Task: estimate the PBEsol result for monoclinic In₂Ti₂O₇ (space group No. 12).
Answer: incompressibility 135 GPa

Task: estimate the PBEsol result for V5RhAl2 (space group P-4m2).
Answer: incompressibility 190 GPa

Q: What does PBEsol give for Y3InS6 (space group R3)?
A: The incompressibility is 76 GPa.

Q: What does PET-OMat-S (machine-learned potential) give for Ge3Sn3C2 (space group Cm)?
A: The incompressibility is 72 GPa.